{"formula": "trigonal LaLuO₃ (lanthanum lutetium oxide)", "sg": "#156", "xc": "MACE-MPA-0 (machine-learned potential)", "ΔEf [eV per atom]": -3.62}
{"formula": "trigonal PbZnTe₂ (lead zinc telluride)", "sg": "#156", "xc": "PET-OMat-S+D3(BJ) (machine-learned potential)", "ΔEf [eV per atom]": -0.24}
{"formula": "CaVMn2O7", "sg": "Pmmn", "xc": "PBE+U", "ΔEf [eV per atom]": -2.15}
{"formula": "trigonal GeSiC", "sg": "#156", "xc": "LDA", "ΔEf [eV per atom]": 1.23}
{"formula": "WSnMo2Te8", "sg": "P3m1", "xc": "LDA", "remark": "doubtful: it includes the strain energy of another functional's geometry", "ΔEf [eV per atom]": -0.13}
{"formula": "tetragonal Hf₂CO₂", "sg": "#139", "xc": "MACE-MPA-0 (machine-learned potential)", "remark": "doubtful: it includes the strain energy of another functional's geometry", "ΔEf [eV per atom]": -1.36}
{"formula": "CdHg3SeTe3", "sg": "Pmm2", "xc": "r²SCAN", "remark": "doubtful: it includes the strain energy of another functional's geometry", "ΔEf [eV per atom]": -0.30}
{"formula": "monoclinic ordered Cd₀.₅Zn₀.₅O", "sg": "#8", "case": "P1 order with 54% unlike pairs", "xc": "GGA-PBEsol", "ΔEf [eV per atom]": -1.22}
{"formula": "BaSrZr2O6", "sg": "R3m", "xc": "GGA-PBE", "ΔEf [eV per atom]": -3.30}
{"formula": "trigonal Ga₈N₅P₃", "sg": "#156", "xc": "GGA-PBEsol", "remark": "doubtful: it includes the strain energy of another functional's geometry", "ΔEf [eV per atom]": -0.25}
{"formula": "monoclinic ordered Cd₀.₂₅Mg₀.₇₅O", "sg": "#8", "xc": "PW91", "ΔEf [eV per atom]": -2.27}
{"formula": "monoclinic Ga₆SeS₅", "sg": "#8", "xc": "PBE+D3", "remark": "doubtful: it includes the strain energy of another functional's geometry", "ΔEf [eV per atom]": -0.79}
{"formula": "NbO2", "sg": "C2/m", "xc": "vdW-DF2", "ΔEf [eV per atom]": -2.84, "experimental value": "NbO2 (deformed rutile, I41/a): formation enthalpy = -187.8 kcal/mol (298.15 K, third-law analysis of data at 1100-1300 K, equilibrium with Nb)"}
{"formula": "cubic BaCaLaAsO₆", "sg": "#216", "xc": "PW91", "remark": "doubtful: it includes the strain energy of another functional's geometry", "ΔEf [eV per atom]": -2.56}
{"formula": "NaTi4Co3O12", "sg": "Immm", "xc": "PBE+U", "ΔEf [eV per atom]": -2.64}
{"formula": "tetragonal ordered Cd₀.₂Zn₀.₈Te", "sg": "#119", "xc": "AM05", "remark": "doubtful: it includes the strain energy of another functional's geometry", "ΔEf [eV per atom]": -0.38}
{"formula": "monoclinic ordered PbS₀.₇₅Te₀.₂₅", "sg": "#8", "case": "P1 order with 46% unlike pairs", "xc": "GGA-PBE", "ΔEf [eV per atom]": -0.48}
{"formula": "orthorhombic CSi₂O₆", "sg": "#21", "xc": "revPBE", "remark": "doubtful: it includes the strain energy of another functional's geometry", "ΔEf [eV per atom]": -1.85}
{"formula": "orthorhombic KAlF₄ (potassium aluminum fluoride)", "sg": "#65", "xc": "SevenNet-0+D3(BJ) (machine-learned potential)", "ΔEf [eV per atom]": -3.27}
{"formula": "BiSb3Te6", "case": "sheet", "xc": "r²SCAN", "remark": "doubtful: it includes the strain energy of another functional's geometry", "ΔEf [eV per atom]": -0.15}
{"formula": "orthorhombic ordered Pt₂Ge₀.₅Si₀.₅", "sg": "#26", "xc": "SevenNet-l3i5 (machine-learned potential)", "ΔEf [eV per atom]": -0.50}
{"formula": "hexagonal LiNbNCl", "sg": "#187", "xc": "GGA-PBE", "remark": "doubtful: it includes the strain energy of another functional's geometry", "ΔEf [eV per atom]": -0.86}
{"formula": "trigonal Hf₆O (hafnium oxide)", "sg": "#162", "xc": "GGA-PBEsol", "ΔEf [eV per atom]": -0.85}
{"formula": "trigonal ZnS (zinc sulfide)", "sg": "#156", "xc": "PBE+D3(BJ)", "ΔEf [eV per atom]": -0.53, "experimental value": "ZnS (phase not stated): formation enthalpy = -48.5 kcal/mol (298 K)"}